Computed values

| Crystal | Method | Remark | Dissociation energy at 0 K [eV] |
|---|---|---|---|
| the gas-phase dissociation Ru(allyl)Cl(CO)2⁺ → RuCl(CO)2 + allyl⁺ | ωB97M-V//ωB97X-D3(BJ) | not checked against measurements | 2.11 |
| gas-phase dissociation SnMe3(NCO)⁺ → SnMe2(NCO)⁺ + CH3 | ωB97M-V//ωB97X-D3(BJ) | not checked against measurements | 0.73 |